Calculated properties

- BiCuO4 in Cmmm, -0.5% biaxial strain in the (001) plane: PET-OMat-S (machine-learned potential) energy relative to the unstrained cell 0.391 meV/atom, mean in-plane stress, positive in tension -1.000 GPa
- palmierite-type Ba3Nb2O8 in #166, biaxial ε_∥ = -0.8%, (0001) plane: DFT-PBEsol energy relative to the unstrained cell 0.656 meV/atom, mean in-plane stress, positive in tension -0.782 GPa